Calculated properties

WC predicts that ordered MoS₁.₅Se₀.₅ (P3m1) (+3% equibiaxial strain in (0001)) (remark: doubtful: the gap is so narrow that the bands may be inverted) has a directionally averaged hole effective mass (harmonic mean) of 0.635 m₀. WC gives rhombohedral Al₄C₃ (+1.5% equibiaxial strain in (0001)) a directionally averaged hole effective mass (harmonic mean) of 0.709 m₀. PBEsol gives a sheet of Sb4Se3Te3 (+1.5% biaxial strain in its plane) a directionally averaged hole effective mass (harmonic mean) of 0.463 m₀, an E(ε) − E(0) of 3.219 meV per atom and a mean in-plane stress (σxx + σyy)/2 (negative in compression) of 1.194 N/m. PBEsol gives CuSbC₂O₆ (R3̄) a directionally averaged hole effective mass (harmonic mean) of 2.496 m₀. WC gives Sr2HfSiO6 (Fm-3m) (remark: doubtful) a directionally averaged hole effective mass (harmonic mean) of 1.146 m₀. r2SCAN gives K3TaNb2O9 (Cm) (remark: doubtful) a directionally averaged hole effective mass (harmonic mean) of 1.566 m₀. revTPSS gives InGa₂AlO₆ (R3) (+2.4% equibiaxial strain in (0001)) (remark: doubtful) a directionally averaged hole effective mass (harmonic mean) of 1.712 m₀. PBEsol gives Mg₂AlTaO₆ (P4/mmm) (remark: doubtful) a directionally averaged hole effective mass (harmonic mean) of 1.459 m₀.